Simulation summary

amorphous ternary oxide containing indium and zinc in a mole ratio of 5 to 1, In atom (bonded to 6 O at 2.04 to 2.41 Å), quenched, defect-free, sample ID 7 / r2SCAN (remark: such values missed their lab check, which had only other elements; a learned potential made the glass) / indium-115 quadrupolar coupling C_Q -290 MHz / quadrupole asymmetry parameter η 0.37
silicon (001) (clean, 2x1 reconstruction), band of the wag of SiH2 bonded to C and Ge (mixed with the rock of CH3 bonded to Si; Si-C stretch of CH3 bonded to Si; one mode per cell) at the reacting site after the step SiH3CH3(g) → SiH2CH3* + H* (at neighbouring atoms of two dimers in one row (bare Si and bare Ge)), simulation cell of 2.4 nm² / PBEsol (remark: the product may have lower forms) / harmonic normal-mode frequency 636 cm^-1
Ir(111) with no preadsorbed species, band of the Si-H stretch of SiH bonded to three Ir (one mode per cell) at the reacting site after the step SiH3* → SiH2* + H* (earlier: SiH4 dissociates at its bond to H), simulation cell of 1.0 nm² / PBEsol (remark: such values missed their lab check in r2SCAN+rVV10; one H had left the Si atom beforehand, which the equation doesn't show; the product may have lower forms) / harmonic normal-mode frequency 2151 cm^-1
Ge(100)-(2×1), with one H on each dimer atom, after replacing 0.8 H per nm² by Br, 1.28 nm² cell / r2SCAN+rVV10 (remark: this method missed its lab check on level shifts) / HOMO level of the slab's upper half relative to vacuum -5.21 eV / LUMO level of the upper half of the slab relative to vacuum -3.83 eV
zinc-blende GeSi, Sn-vacancy pair (SnGe–VSi), an ordered alloy, charge +1, spin 1/2, about Cs symmetry, nucleus: Ge with 3 Si at 2.40 to 2.43 Å, with the most spin / DD-PBE0 on HSE06 geometries (remark: sensitive to the k-mesh) / local spin population from Voronoi analysis 0.243 electrons
Sb$_2$Te$_3$, recoiling Te atom, tetradymite structure, primary knock-on with 3 Sb bonds, 140 atoms at 0 K, r2SCAN+rVV10 cell, initial momentum along [-1 0.34 0.66 -0.45], 100° from the nearest bonded neighbour, 1.7 Å impact parameter on the Te atom 3.5 Å ahead, recoil energy 17.2 eV, single run / r2SCAN molecular dynamics / E$_{kin}$ of the PKA at 881.63 fs 0.12 eV
wurtzite AlN, P-for-N substitution (PN), total spin moment of 0 μB in the +4 charge state and 1 μB in the +3 charge state / HISS (remark: it has rearranged away from the named sites; the same atoms are lower as another defect; an unsure charge correction) / mass-weighted displacement ΔQ between charge states +4 and +3 5.15 amu^½ Å / peak atomic displacement for the +4/+3 charge-state pair 0.73 Å
yttrium aluminum garnet (Al$_5$O$_{12}$Y$_3$), Co-for-Y substitution (CoY) / r2SCAN / Bader charge on Co for defect charge state q = 0 1.65 e / Bader charge on Co for defect charge state q = -1 1.36 e / Bader charge on Co for defect charge state q = -2 0.80 e
gas-phase CH$_3$OH activation by Pt(CH$_2$CHCH$_2$)$_2$ through oxidative addition to yield PtH(CH$_2$CHCH$_2$)$_2$(CH$_3$O) / transition-state theory with Eckart tunneling on r2SCAN-D4//ωB97X-D3(BJ) (remark: the same calculation in ωB97M-V missed its lab check on rates; may be far slower at low pressure) / log10(k$_∞$/cm³ molecule⁻¹ s⁻¹) at 100 °C -35.7 / log10(k$_∞$/cm³ molecule⁻¹ s⁻¹) at 200 °C -31.1 / log10(k$_∞$/cm³ molecule⁻¹ s⁻¹) at 300 °C -28.0 / log10(k$_∞$/cm³ molecule⁻¹ s⁻¹) at 400 °C -25.8
amorphous In-Ga-Zn oxide (In:Ga:Zn = 5:1:6), O atom (bonded to 1 In, 1 Ga and 2 Zn; to 1 Ga and 2 Zn without the defect; 2.94 Å from the defect) at interstitial H (charge -1; as H on metal; nearest metals Zn at 1.6 Å, In at 2.0 Å, Zn at 2.4 Å, Zn at 2.6 Å and Zn at 3.2 Å) / r2SCAN (remark: not checked against measurements; a learned potential made the glass; usually not the lowest form at this charge; includes a lasting rearrangement of the glass; without the cell's charged background, about 0.2 eV higher per unit of positive charge; with the core hole its sign may differ) / initial-state O 1s core-level shift (CLS) from the mean O binding energy in the defect-free film -0.03 eV / initial-state O 1s core-level binding energy shift relative to the same atom in the defect-free structure 0.61 eV
wurtzite GaN (space group P63mc), S on N's site next to a vacancy of N, charge +1, spin 1/2, about C1 symmetry, nucleus: Ga with 3 N at 1.93 to 1.98 Å, 3.09 Å from the atom with the most spin / DD-PBE0 on HSE06 geometries (remark: the isotropic part lacks core polarization) / Fermi contact term for ⁶⁹Ga 730 MHz / ⁶⁹Ga anisotropic hyperfine parameter b (A∥ = a + 2b) 34.8 MHz
an extra Ag atom in amorphous Ta39Al14N47, relaxed from the largest voids, mean over sites / PBEsol on r2SCAN geometries (remark: not checked against measurements; a learned potential made the glass) / solution energy referenced to bulk Ag 2.14 eV